Simulation summary

DFT-r2SCAN predicts that Ho$_2$Ni$_3$B$_6$ [Cmmm, no. 65] has an unscreened Drude plasma frequency ħω_p of 3.33 eV, a minimum principal-axis bare plasma energy ħω_p,min of 2.78 eV, a lowest plasmon frequency of 18.71 eV, a −ε′/ε″ (633 nm) of 0.28, a percentage of solar radiation absorbed by an opaque slab of 43 % and a visible light transmission (VLT) through a 10 nm film of 29 %. DFT-r2SCAN gives Y6IrSi2 [P-62m] an unscreened Drude plasma frequency ħω_p of 1.97 eV, a minimum principal-axis bare plasma energy ħω_p,min of 1.70 eV, a lowest plasmon frequency of 13.65 eV, a percentage of solar radiation absorbed by an opaque slab of 49 %, a visible light transmission (VLT) through a 10 nm film of 38 % and a hyperbolic window width of 0.00 eV. DFT-r2SCAN gives SnTa$_3$S$_6$ [P6$_3$/mcm, no. 193] an unscreened Drude plasma frequency ħω_p of 2.37 eV, a minimum principal-axis bare plasma energy ħω_p,min of 0.66 eV, a lowest plasmon frequency of 20.58 eV, an interband absorption onset energy of 0.40 eV, a percentage of solar radiation absorbed by an opaque slab of 67 % and a visible light transmission (VLT) through a 10 nm film of 46 %. DFT-r2SCAN gives Ag$_5$Au$_6$Ga [Cmmm, no. 65] an unscreened Drude plasma frequency ħω_p of 7.04 eV, a minimum principal-axis bare plasma energy ħω_p,min of 6.80 eV, a −ε′/ε″ (633 nm) of 3.2, a percentage of solar radiation absorbed by an opaque slab of 19 %, a visible light transmission (VLT) through a 10 nm film of 48 % and a hyperbolic window width of 0.00 eV.